{"compound": "thermal ALD of Rh on Rh(211) using CpRh(COD) and H2O", "system": "doses: 10 Pa for 2 s then 100 Pa for 10 s, with 5 s purges, cod: 1,5-cyclooctadiene", "method": "a mean-field microkinetic model on r2SCAN+rVV10//rev-vdW-DF2 (worse than guessing on published processes)", "remark": "this model missed its lab check; every site acts as a step edge in the model; the precursor already loosens a ligand as it lands; the model has no sink for the precursor's carbon, so any that stays limits growth; the slab's lower magnetic state isn't used; no growth of Rh, with solid C favoured; that may be false, as this functional puts deposition too far uphill", "net areal density of Rh atoms added per cycle at 100 °C [atoms/nm²]": 0.00}